DFT results

GaS, sheet
functional: HSE06
E_vac − E_CBM: 3.39 eV

Ge2N2O (110) surface (space group Cmc21), 9.8 Å thick layer
functional: PBEsol
E_vac − E_CBM: 4.64 eV

rock salt MgTe (110) surface, 16.7 Å thick layer
functional: PBE0@PBE
E_vac − E_CBM: 3.76 eV

Sn3GeS8 (space group P2/m), sheet, 1 monolayer
functional: PBE+D3(BJ)
E_vac − E_CBM: 5.44 eV

PbCaH4 (space group Pmn21), (100) surface, 9.0 Å film
functional: r2SCAN
E_vac − E_CBM: 2.06 eV

In2GaSe3, sheet
functional: HSE06
E_vac − E_CBM: 3.53 eV

zinc blende CdSe (110) surface, 10.7 Å thick layer
functional: PBE
E_vac − E_CBM: 4.22 eV
experiment: CdSe (hexagonal, P63mc): electron affinity = 4.95 eV

CdZn4SSe4 (100) surface (space group Imm2), 4.1 Å thick layer
functional: HSE06@PBE
E_vac − E_CBM: 3.33 eV

Ta2O5 (010) surface (space group Cmmm), 19.5 Å thick layer
functional: HSE06@PBE
E_vac − E_CBM: 4.03 eV
experiment: Ta2O5 (phase not stated): electron affinity = 3.3 eV

InAlZnO4 (space group R3m), (11-20) surface, 6.6 Å film
functional: HSEsol
E_vac − E_CBM: 4.10 eV

In2O2ClBr (space group Pmm2), sheet, 1 monolayer
functional: PBE+D3(BJ)
remark: doubtful
E_vac − E_CBM: 5.03 eV

1T-HfSe2 (space group P-3m1), sheet, 4 ML
functional: HSE06
E_vac − E_CBM: 4.94 eV

InGaSe2 (space group R3m), sheet, 2 layers
functional: LDA
remark: doubtful
E_vac − E_CBM: 4.74 eV

CrCl3, Ti substituting for Cr in a sheet, 1 in 8
functional: revPBE
E_vac − E_CBM: 5.10 eV

HfSiO4 (010) surface (space group Cmmm), 6.5 Å thick layer
functional: HSE06@PBE
E_vac − E_CBM: 4.65 eV

pseudobrookite MgTi2O5 (001) surface, 10.1 Å thick layer
functional: PBE
E_vac − E_CBM: 3.93 eV